HSE06 gives Na2LiSnBr6 in R3 a maximum magnitude of the atomic-sphere moment μ(Sn) of 0.25 Bohr magnetons.

HSE06 gives YSeCl in Pmmn a calculated minimum direct band gap of 3.25 eV and a calculated E_g (with SOC) of 3.10 eV.

r2SCAN predicts that Cu₃BaSb₂ in C2/m (remark: elastically unstable) has a stiffness coefficient c11 of 86.6 GPa, a stiffness coefficient c12 of 42.8 GPa, a stiffness coefficient c13 of 22.1 GPa, a stiffness coefficient c22 of 105 GPa, a stiffness coefficient c23 of 47.1 GPa and a stiffness coefficient c33 of 55.3 GPa.

r2SCAN predicts that Al₂ZnRh₃ in P4/mmm has an average atomic basin volume of rhodium from Bader analysis of 19.6 Å3, an average atomic basin volume of zinc from Bader analysis of 10.6 Å3 and an average atomic basin volume of aluminum from Bader analysis of 4.9 Å3.

r2SCAN predicts that Ca₅Ge₃O₁₁ in P-1 has a density of states effective mass for electrons of 0.48 m_0, an effective density of states in the conduction band at 300 K of 8.3e+18 cm⁻³, an energy offset of the second conduction band from the first of 1.19 eV, an effective hole mass of 5.2 m_0, a hole density-of-states effective mass of 7.7 m_0 and a hole effective density of states (Nv) at 300 K of 5.4e+20 cm⁻³.

r2SCAN+rVV10 predicts that C₄H₁₃N₃NiO₆V₂ in P-1 has a stiffness coefficient c11 of 38.9 GPa, a stiffness coefficient c12 of 16.7 GPa, a stiffness coefficient c13 of 11.5 GPa, a stiffness coefficient c22 of 40.1 GPa, a stiffness coefficient c23 of 7.6 GPa and a stiffness coefficient c33 of 34.5 GPa.

r2SCAN+U gives Cs₂UB₂O₆ in R-3m a hole effective density of states (Nv) at 300 K of 3.7e+20 cm⁻³, a VB1–VB2 splitting in the spin channel of the VBM of 0.21 eV and a separation of the valence-band edges of the two spin channels of 1.86 eV.

r2SCAN gives GaCo₃Ti₂ in P-3m1 (remark: metallic, and in good metals electrons carry most of the heat) a bulk/shear modulus ratio of 1.76, a v_l of 6.45 km s⁻¹, a shear wave velocity of 3.67 km s⁻¹, a v_m of 4.08 km s⁻¹, a Debye characteristic temperature of 522 K and a κ_L,min of 1.4 W m⁻¹ K⁻¹.

r2SCAN predicts that InRhHf in Cmcm has an interband ε_2 at 3 eV of 14 and an interband ε_2 at 5 eV of 11.

r2SCAN predicts that Sc2NiCu3 in R-3m has a N_3d(E_F) of Sc in states/(eV·Sc atom) of 0.92, a N_3d(E_F) of Ni in states/(eV·Ni atom) of 0.43 and a N_3d(E_F) of Cu in states/(eV·Cu atom) of 0.15.

r2SCAN gives Ga₂Ag₂Ba in I4/mmm a cell volume per atom of 23.4 Å3/atom.

r2SCAN+rVV10 gives ThY₃Rb₃Te₈ in R-3m an average atomic basin volume of rubidium from Bader analysis of 30.2 Å3, an average atomic basin volume of yttrium from Bader analysis of 16.6 Å3, an average atomic basin volume of thorium from Bader analysis of 24.0 Å3 and an average atomic basin volume of tellurium from Bader analysis of 51.0 Å3.

r2SCAN gives Al₃Cu₂FeZr₂Sc in Amm2 a distance between the nearest copper and aluminum atoms of 2.48 Å, a distance between the nearest iron and aluminum atoms of 2.57 Å, a distance between the nearest zirconium and iron atoms of 2.67 Å and a distance between the nearest scandium and iron atoms of 2.69 Å.

r2SCAN predicts that ZrPdZnIn in F-43m has a N_4d(E_F) of Zr in states/(eV·Zr atom) of 0.69, a N_4d(E_F) of Pd in states/(eV·Pd atom) of 0.18, a N_3d(E_F) of Zn in states/(eV·Zn atom) of 0.007, a N_5s(E_F) of In in states/(eV·In atom) of 0.022 and a N_5p(E_F) of In in states/(eV·In atom) of 0.21.

HSE06 predicts that W₂Y₂O₉ in P2₁/c has a calculated energy band gap of 4.69 eV.

r2SCAN gives Ir₃Ni₂La in P6/mmm a K_0 of 214 GPa.